Calculated properties

hybrid DFT (HSE06) gives C on O's site with added H near the interface of amorphous Al2O3 on β-Ga2O3(-201) (3.4 Å into the β-Ga2O3 from interface 1) (remark: one site in one model; the passivant doesn't stay bonded at the defect; includes a wider rearrangement of the stack; an unsure charge correction; this method missed its lab check) a transition level above valence band of β-Ga2O3 (+5/+3) of 2.36 eV.